DFT results

* ZrAgAl (P-6m2), +1.5% strain along [0001], no Poisson relaxation: HSE06 near-Fermi-level density of states (DOS, window half-width ≈ 0.2 eV) 0.448 states/eV per atom, average electron speed at the Fermi level 5.073 10⁵ m/s, E_strain 2.164 meV atom⁻¹, uniaxial stress (+ tensile, − compressive) 2.135 GPa
* NbZn (P4/mmm): PBEsol (remark: without LO-TO splitting) highest-frequency Γ mode without LO–TO splitting 253 1/cm